Calculated properties

According to rev-vdW-DF2, the Ni(CH3CH(CH3)NC(CH3)NC(CH3)CH3) surface species on NiAl(110) whose outermost layer consists of Al and Ni atoms has a longest C-N bond length within the adsorbate of 1.54 Å and a Ni-N bond length within the adsorbate of 1.93 Å. At the rev-vdW-DF2 level, Cu(dmap)2 adsorbed on Al-terminated θ-CuAl2(001) (dmap: 1-dimethylamino-2-propoxide) shows a longest C-N bond length within the adsorbate of 1.50 Å and a Cu-N bond length within the adsorbate of 2.09 Å. According to rev-vdW-DF2, Co(iPr-amd) adsorbed on Al/Co-terminated CoAl(110) (iPr-amd: N,N'-diisopropylacetamidinate) (remark: the program warned about an electronic state) has a longest C-N bond length within the adsorbate of 1.51 Å and a Co-N bond length within the adsorbate of 1.97 Å.